A neutral S-on-Mo antisite in a sheet of molybdenum disulphide (36-atom cell) was studied in GGA-PBE, where its electron affinity χ equals 4.99 eV. Within r²SCAN, a neutral O-site vacancy (next to 2 Si and 1 Ti) in orthorhombic TiGeSi2O8 [Immm] (36-atom cell) (remark: doubtful: the moment doesn't fit the electron count, so bands are partly filled on this k-mesh) is found to have a net spin magnetic moment per cell of 0.656 μB and a maximum local spin moment of 0.572 μB. tetragonal ordered Sc0.6In0.4N(110) [I4/mmm] (6.8 Å film) was studied in GGA-PBEsol, where its electron affinity χ equals 3.36 eV. A neutral C vacancy (site 2 of 2) in graphite (carbon) [P63/mmc] (under +3% of biaxial strain in the (0001) plane, 48-atom cell, from the pure elements) was studied in LCBOP (force field) (remark: doubtful: it includes the strain energy of another functional's geometry), where its formation energy E_f equals 7.10 eV. trigonal ordered Sc0.5Ga0.5N(11-20) [P3m1] (5.0 Å film) was studied in LAK, where its calculated min. direct gap equals 1.891 eV. Within PET-OMat-S (machine-learned potential), monoclinic ordered Hf0.5Zr0.5N [P2/m] is found to have a θ_D from the mean sound velocity of 519.1 K. Within optB88-vdW, cubic Laves phase NbCo2 is found to have a N(E) within ~0.4 eV of E_F of 1.592 states/eV per atom and a maximum local spin moment of 0.001 μB. Within PBEsol+SOC, rock-salt indium(III) arsenide(001) [Fm-3m] (8.5 Å film) is found to have a N(E) within ~0.2 eV of E_F of 0.587 states/eV per atom.